Computed values

Q: What does optB88-vdW give for AgPd5Al9 in R3 (remark: doubtful: it includes the strain energy of another functional's geometry)?
A: The ΔH_mix relative to Ag2Al3 (P-3m1) and Pd2Al3 (P-3m1) is -16.28 meV atom⁻¹.